First-principles data

formula	symmetry	theory	result
Mg6YBa	P-6m2	DFT-r2SCAN	mean Bader effective charge QB of Ba 0.76 e; mean Bader effective charge QB of Y 1.09 e; mean Bader effective charge QB of Mg -0.31 e
UBa2Rb3O6	C2/m	r²SCAN+U	mean Bader effective charge QB of Rb 0.81 e; mean Bader effective charge QB of Ba 1.52 e; mean Bader effective charge QB of U 2.72 e; mean Bader effective charge QB of O -1.36 e
Ga4Co2Hf3	P-6	DFT-r2SCAN	mean Bader effective charge QB of Hf 1.51 e; mean Bader effective charge QB of Co -1.21 e; mean Bader effective charge QB of Ga -0.53 e
PuRu3B2	P6/mmm	DFT-r2SCAN	mean Bader effective charge QB of Pu 1.24 e; mean Bader effective charge QB of Ru -0.23 e; mean Bader effective charge QB of B -0.28 e
NpK2Br2Cl4	I4/mmm	r²SCAN+U	mean Bader effective charge QB of K 0.91 e; mean Bader effective charge QB of Np 2.26 e; mean Bader effective charge QB of Br -0.66 e; mean Bader effective charge QB of Cl -0.69 e
RuRb2Cs2O4	C2/m	DFT-r2SCAN	mean Bader effective charge QB of Cs 0.81 e; mean Bader effective charge QB of Rb 0.82 e; mean Bader effective charge QB of Ru 1.41 e; mean Bader effective charge QB of O -1.17 e
C10H10MnN4O10	P2_1/c	r²SCAN+rVV10	mean Bader effective charge QB of Mn 1.57 e; mean Bader effective charge QB of C 1.10 e; mean Bader effective charge QB of O -1.26 e; mean Bader effective charge QB of N -1.33 e; mean Bader effective charge QB of H 0.53 e
CuAgAu6	P4/mmm	DFT-r2SCAN	mean Bader effective charge QB of Cu 0.43 e; mean Bader effective charge QB of Ag 0.29 e; mean Bader effective charge QB of Au -0.12 e
Zn2Th	P6/mmm	DFT-r2SCAN	mean Bader effective charge QB of Th 1.41 e; mean Bader effective charge QB of Zn -0.71 e
CdLi2P4O12	Pnma	DFT-r2SCAN	mean Bader effective charge QB of Li 0.92 e; mean Bader effective charge QB of Cd 1.49 e; mean Bader effective charge QB of P 3.88 e; mean Bader effective charge QB of O -1.57 e
ScIr2Al2	P4/mbm	DFT-r2SCAN	mean Bader effective charge QB of Sc 1.49 e; mean Bader effective charge QB of Ir -2.79 e; mean Bader effective charge QB of Al 2.04 e
Sn2Cs4Te7	C2/c	r²SCAN+rVV10	mean Bader effective charge QB of Cs 0.78 e; mean Bader effective charge QB of Sn 0.78 e; mean Bader effective charge QB of Te -0.67 e
Zn5La2Ge3	Ibam	DFT-r2SCAN	mean Bader effective charge QB of La 1.50 e; mean Bader effective charge QB of Zn -0.09 e; mean Bader effective charge QB of Ge -0.86 e
MgFeP	Pnma	DFT-r2SCAN	mean Bader effective charge QB of Mg 1.64 e; mean Bader effective charge QB of Fe 0.20 e; mean Bader effective charge QB of P -1.84 e
Ag3PaCl8	C222	r²SCAN+rVV10	mean Bader effective charge QB of Ag 0.60 e; mean Bader effective charge QB of Pa 2.65 e; mean Bader effective charge QB of Cl -0.56 e
AlInNb6	Pm-3	DFT-r2SCAN	mean Bader effective charge QB of Nb 0.15 e; mean Bader effective charge QB of In -0.88 e; mean Bader effective charge QB of Al -0.02 e
Fr2Sr2BiSb	P4mm	r²SCAN+rVV10	mean Bader effective charge QB of Fr 0.67 e; mean Bader effective charge QB of Sr 1.34 e; mean Bader effective charge QB of Bi -1.98 e; mean Bader effective charge QB of Sb -2.03 e
SnIrZr	P-62c	DFT-r2SCAN	mean Bader effective charge QB of Zr 1.69 e; mean Bader effective charge QB of Ir -1.85 e; mean Bader effective charge QB of Sn 0.16 e
Ni3La4Ge12	Pmm2	DFT-r2SCAN	mean Bader effective charge QB of La 1.47 e; mean Bader effective charge QB of Ni -0.44 e; mean Bader effective charge QB of Ge -0.38 e
Mg3Si2O5(OH)4	P63cm	r²SCAN+rVV10	mean Bader effective charge QB of Mg 1.76 e; mean Bader effective charge QB of H 0.58 e; mean Bader effective charge QB of Si 3.33 e; mean Bader effective charge QB of O -1.59 e
Bi2Sr6SbN	P2_1/c	r²SCAN+rVV10	mean Bader effective charge QB of Sr 1.36 e; mean Bader effective charge QB of Bi -2.03 e; mean Bader effective charge QB of Sb -2.05 e; mean Bader effective charge QB of N -2.08 e
In7Pd5Sr	Imm2	DFT-r2SCAN	mean Bader effective charge QB of Sr 1.37 e; mean Bader effective charge QB of Pd -0.63 e; mean Bader effective charge QB of In 0.26 e
InCoTi	Cmcm	DFT-r2SCAN	mean Bader effective charge QB of Ti 1.32 e; mean Bader effective charge QB of Co -1.14 e; mean Bader effective charge QB of In -0.18 e
Mg6Ag2Zn	P-3m1	DFT-r2SCAN	mean Bader effective charge QB of Mg 1.35 e; mean Bader effective charge QB of Ag -3.22 e; mean Bader effective charge QB of Zn -1.64 e